Calculated properties

At the RPBE level, P-for-Al substitution at the Σ5 (310)[001] STGB of θ-CuAl2 (one segregated atom for every 0.91 nm² of boundary) (remark: not checked against measurements) shows a segregation energy from a substitutional site in bulk CuAl2 (negative if bound) (most stable site) of -0.50 eV.

At the B3LYP-D4/C-PCM with no outer waters level, the aqueous [Cu(NH2OH)(H2O)3]⁺ ion (roughly seesaw, singlet, ligand bound by 1 amine N, protonated at O on N; ligand, in any protonation state: hydroxylamine) shows a highest harmonic wavenumber of 3844 cm-1.

At the r²SCAN with HSE06 band edges + a polaron self-interaction correction level, a Ba-for-Si substitution in β-silicon nitride [P63/m] shows a zero phonon line (electron capture at charge -1) of 3.15 eV, a relaxation energy (electron capture at charge -1) of 0.84 eV, a mean phonon energy (electron capture at charge -1) of 100 meV, a lower bound on the Huang Rhys factor (electron capture at charge -1) of 8.5, a classical barrier to nonradiative capture (electron capture at charge -1) of 1.58 eV and an emission width at 300 K (electron capture at charge -1) of 0.70 eV.

According to rev-vdW-DF2, I adatom on Ru(0001) (remark: this method missed its lab check) has an adsorption energy (negative if bound) of -3.70 eV and a formation energy (against HI(g) and H2(g)) of -2.57 eV.

According to optB88-vdW//rev-vdW-DF2, the surface step Ti(C6H6)(ads) → Ti(ads) + C6H6(ads) on Al3Ti(110) with Al termination (remark: this method puts whole depositions too far uphill) has a reaction energy (each species adsorbed separately) of 1.73 eV.

According to ωB97M-V//ωB97X-D3(BJ), the gas-phase reaction HN(CH3)2 + Si(OH)3(Si(OH)3) → SiH(OH)3 + Si(OH)3(N(CH3)2) (second reactant: a molecular model of an oxygen vacancy, which is an Si-Si bond; surface modeled: silica) (remark: not checked against measurements) has a transition-state enthalpy at 298 K (relative to the separated reactants, singlet path, step 2 of 2) of 12.2 kJ/mol.

At the harmonic transition-state theory on r²SCAN+rVV10//rev-vdW-DF2 level, the reaction SiH3CH3* → SiH2CH3* + H* on Si-terminated Mo3Si(110) (remark: the same calculation in rev-vdW-DF2 missed its lab check on barriers) shows a log10 of the forward rate constant in s⁻¹ (200 °C) of 10.6, a log10 of the forward rate constant in s⁻¹ (300 °C) of 11.0, a log10 of the forward rate constant in s⁻¹ (400 °C) of 11.3, a log10 of the backward rate constant in s⁻¹ (300 °C, per site at unit coverages) of 10.2 and a log10 of the reaction probability per collision from the gas (300 °C) of 0.0.

According to r²SCAN+rVV10, a free-standing (111) film of 2 cation layers cut from monoclinic (P21/c) HfO2 (with 4 × (O replaced by 2 F) on each face per 49 Å² cell) (remark: not checked against measurements; it may have no barrier to the lower form; only metastable) has a spacing between cation layers 1 and 2 (counted from the surface, mean of both faces) of 2.820 Å.

At the rev-vdW-DF2 level, a 4-atom Pd cluster on the bare GaN(10-10) surface (non-reacted adsorption configuration) (remark: the same calculation in r2SCAN+rVV10 missed its lab check) shows an energy of the heaped or upright form less the flat-lying form of 0.25 eV.

According to PBE0-D3(BJ)//ωB97X-D3(BJ), gaseous InMe3(OH2) (name: aquatrimethylindium) (remark: not checked against measurements) has a vertical ionization energy of 8.43 eV, an adiabatic ionization energy of 7.39 eV, an adiabatic electron affinity (the anion is in loosely held pieces) of 0.26 eV and an anion vertical detachment energy (the anion is in loosely held pieces) of 1.40 eV.

At the B2GP-PLYP-D3(BJ)//ωB97X-D3(BJ) level, gaseous ZnH(OH) (name: hydrido(hydroxo)zinc) (remark: not checked against measurements) shows a vertical ionization energy of 11.00 eV and an adiabatic ionization energy of 10.66 eV.

According to r²SCAN + Boltzmann transport with a constant relaxation time, Pd5ZnP [P4/mmm] (cell and coordinates from the r²SCAN meta-GGA) (remark: this method missed its lab check on Hall coefficients for a constant mean free path) has an ordinary weak-field Hall coefficient at 295 K (negative if electron-like) (field along a) of 1.51 ×10⁻¹⁰ m³/C, an ordinary weak-field Hall coefficient at 295 K (negative if electron-like) (field along c) of -2.07 ×10⁻¹⁰ m³/C and an ordinary weak-field Hall coefficient at 295 K (negative if electron-like) (averaged over directions) of 0.319 ×10⁻¹⁰ m³/C.